Task: estimate the HSE06 result for Cl on O's site in amorphous In-Ga-Zn oxide (In:Ga:Zn = 1:4:1) (at an O site originally bonded to Ga at 1.88 Å, Ga at 1.89 Å, Ga at 2.00 Å, Fermi level at the conduction band minimum, against ½Cl2 and ½O2) (remark: a learned potential made the glass; not checked against measurements; one site in one model; may include the glass's own relaxation; the ion has left its site, so it's more like an interstitial near a neutral vacancy; includes a lasting rearrangement of the glass).
Answer: E_form, charge state -1 3.17 eV

Task: estimate the r²SCAN result for vacant O site near the boundary between non-crystalline HfO2 and non-crystalline InGa3Zn2O8 (0.2 Å into the amorphous HfO2 from interface 1, at a site bonded to 2 Hf + 1 In, Fermi level at the VBM of amorphous InGa3Zn2O8, against O2 molecules) (remark: one site in one model; includes a wider rearrangement of the stack; a lower structure may be missing; not checked against measurements).
Answer: E_form(q = +2) -1.58 eV